[r²SCAN] amorphous indium gallium zinc oxide with an atomic ratio of In:Ga:Zn = 1:3:6, Zn atom (bonded to 5 O; 3.02 Å from the defect) at an O vacancy holding one H (charge -1; as H on metal; the missing O was bonded to 1 In, 2 Ga and 1 Zn; nearest metals Ga at 1.7 Å, Ga at 1.7 Å, Zn at 1.9 Å, In at 2.6 Å and Ga at 3.2 Å) (remark: not checked against measurements; a learned potential made the glass; metals trap two of the electrons, and in HSE06 such forms are almost never as stable as charge +1; without the cell's charged background, about 0.2 eV higher per unit of positive charge; with the core hole its sign may differ): initial-state Zn 1s core-level shift (CLS) from the mean Zn binding energy in the defect-free film = -0.48 eV, defect-induced initial-state shift in the Zn 1s binding energy of the same atom = -0.05 eV
[LDA] tetragonal (P42/nmc) Hf0.5Zr0.5O2 with Y on 6.25% of the cation sites and compensating vacancies on 1.56% of the O sites, clamped to the polar phase's (001) plane at +1% biaxial strain, in its own lowest orientation, one quasi-random Hf15Zr15Y2O63 cell (remark: not checked against measurements; the tetragonal cell is distorted, and is tetragonal only on average): shortest pseudocubic lattice parameter = 5.023 Å, second-longest pseudocubic lattice parameter = 5.062 Å, long-axis lattice parameter of the pseudocubic cell = 5.259 Å
[PBE0-D3(BJ)//ωB97X-D3(BJ)] gaseous GaH(OiPr), name: hydrido(isopropoxo)gallium (remark: not checked against measurements): VIE = 7.79 eV, adiabatic IP = 6.81 eV, vertical first electron affinity = 0.89 eV, EA (adiabatic) = 1.49 eV, vertical electron detachment energy of the anion = 1.88 eV
[r2SCAN-D4//ωB97X-D3(BJ)] gas-phase electron-impact dissociative ionization e + FeF₂(CO) → FeF(CO)⁺ + F + 2e (remark: not checked against measurements): thermochemical reaction threshold ΔE(0 K) = 13.00 eV
[r2SCAN-D4//ωB97X-D3(BJ)] gas-phase abstraction Ru(PhEt)(chd) + H → Ru(cyclo[CH2CHCHCHCHCH])(PhEt) + H2, PhEt: ethylbenzene, chd: 1,3-cyclohexadiene (remark: the same calculation in ωB97M-V missed its lab check on activation energies): ΔH‡ (298 K, doublet path, vs. separated reactants) = -18.1 kJ mol⁻¹
[GGA-PBEsol] platinum (Pt) in Fm-3m, #225, Fᵢ diffusion, path: the lowest for long-range travel (remark: it may have changed its form; this method missed its lab check): activation energy for migration in the most favorable orientation, (111) biaxial strain of -2% = 0.356 eV
[HSE] wurtzite-type Ga₀.₇₅Sc₀.₂₅N with yttrium substituted on 4.17% of the cation sites, fully relaxed Ga₃₄Sc₁₂Y₂N₄₈ supercell, one special quasi-random structure (remark: not checked against measurements): thickness-mode electromechanical coupling coefficient kt² = 8.8 %
[r2SCAN+rVV10] SO2 adsorbed on Ru(0001), with a full layer of H in fcc hollows, coverage 0.99 per nm², intact (remark: a bond of the surface opens): deformation energy of the substrate = 1.12 eV, adsorbate contribution to the deformation energy = 0.18 eV, interaction energy between the distorted adsorbate and distorted surface = -2.14 eV, nonlocal dispersion contribution to the adsorption energy = -0.33 eV, ZPE change on adsorption = 0.07 eV, highest harmonic wavenumber of the adsorbate = 1237 cm^-1
[LAK on r2SCAN geometries] a-InGaZnO₄ obtained at a quenching rate of 3 K ps⁻¹, In atom (bonded to 5 O; to 4 O without the defect; 2.61 Å from the defect) at an O vacancy holding two H (charge +2; as one H on metal and a hydroxyl; the missing O was bonded to 3 In and 1 Zn; nearest metals In at 2.1 Å, In at 2.1 Å, In at 2.6 Å, Zn at 2.7 Å and Ga at 3.2 Å) (remark: such values missed their lab check, which had only other elements; a learned potential made the glass): ¹¹⁵In quadrupolar coupling constant C_Q = -352 MHz
[r2SCAN+rVV10] a-Ga₂O₃, reaction Ga-O + H2O → Ga-OH + H-O of one molecule with one Ga-O bond, reaction product for a single bond of length 1.89 Å selected for low TS energy, target Ga bound to 5 O, departing O bound to 3 Ga at 103° and 118° from the bond (remark: a learned potential made the glass; other bonds change too): distance of the departing oxygen atom from the attacked gallium atom = 3.26 Å, r(Ga_attacked–O_molecule) = 1.89 Å, distance between the O of the molecule and the transferred H = 1.43 Å, O(leaving)–H(transferred) distance = 1.05 Å
[transition-state theory on ωB97M-V//r2SCAN+rVV10 (no better than guessing on published processes)] H/Si(100)-(2×1) (1 H per dimer atom) vs a-SiO₂ (OH density 4.1 nm⁻²), initial uptake of HfCl4 after the inhibitor butylphosphonic acid (100 Pa; a full layer wherever it stays), precursor partial pressure 10 Pa (remark: r2SCAN+rVV10 missed its lab check on sticking probabilities; first steps on ideal surfaces, not a film's selectivity; one patch of a glass that a learned potential made; the limits are for a further step that takes 1 s or no time; the slab has a lower form; this approach missed its lab check on selectivity; uptake on SiO2 may be too high): lower bound on log10 of the ratio of the uptake rate on H-terminated Si to that on SiO₂ at 150 °C = -20.3, lower bound on log10 of the ratio of the uptake rate on H-terminated Si to that on SiO₂ at 250 °C = -17.3, lower bound on log10 of the ratio of the uptake rate on H-terminated Si to that on SiO₂ at 350 °C = -15.2, upper-bound log10 relative uptake rate on H-passivated Si with respect to SiO₂ at 150 °C = -13.4, upper-bound log10 relative uptake rate on H-passivated Si with respect to SiO₂ at 250 °C = -11.7, upper-bound log10 relative uptake rate on H-passivated Si with respect to SiO₂ at 350 °C = -10.5
[ωB97M-V//ωB97X-D3(BJ)] the gas-phase silylation AlCl3 + SiH4 → Al(SiH3)Cl2 + HCl: Eckart tunneling correction factor for the highest transition state at 100 °C = 1.5, Eckart tunneling correction factor for the highest transition state at 200 °C = 1.3, Eckart tunneling correction factor for the highest transition state at 300 °C = 1.2, Eckart tunneling correction factor for the highest transition state at 400 °C = 1.1
[r2SCAN+rVV10//rev-vdW-DF2] loss of one H atom from adsorbed CH₃CH₂C(O)CHCHCHCH to the Ni(111) surface, leaving CH₃CHC(O)CHCHCHCH* and H* (remark: not checked against measurements; close to its periodic image, so may depend on the cell's size): ΔE_rxn (species adsorbed separately) = -0.25 eV
[ωB97X-D3(BJ)] gaseous TaO, name: tantalum monoxide: zero-point vibrational energy = 0.067 eV, ωe = 1077 cm^-1
[harmonic transition-state theory on RPBE//rev-vdW-DF2] reaction ScBr* → Sc* + Br* on Al/Sc-terminated Al3Sc(111) precovered with 13.8 Al per nm², A = 1.16 nm²: log10(kf/s⁻¹) at 200 °C = -4.0, log10(kf/s⁻¹) at 300 °C = -1.2, log10(kf/s⁻¹) at 400 °C = 0.8, base-10 logarithm of the per-site reverse rate constant in s⁻¹ at 300 °C and unit coverages = 11.7
[HSE] α-Al2O3 in R-3c, interstitial O, net spin 1 μB at charge -1 and 0 μB at charge -2 (remark: one charge is never the lowest (negative U)): E(-1/-2) - E_VBM = 3.83 eV, E_CBM - E(-1/-2) = 4.28 eV